Computed values

According to r2SCAN+rVV10, HF on the bare palladium (111) surface (0.95 intact molecules per nm²) has a shortest nonbonded H···Pd distance between adsorbate H and surface Pd of 2.51 angstrom and a largest-magnitude change in F-H bond length on adsorption (signed) of 0.019 angstrom.